[GGA-PBEsol] tetragonal ordered Mg0.4Zn0.6O (I-4m2), neutral vacant Zn site (VZn) (site 1 of 2), 50-atom simulation cell: calculated largest gap near EF = 1.485 eV, calculated energy separation between the highest filled and lowest empty states = 0.000 eV; vs observed: Mg0.4Zn0.6O (alloy, wurtzite, P63mc): optical gap 4.35 eV (film, 298 K, direct-gap plot, excitonic edge, barrier layer, optical transmittance)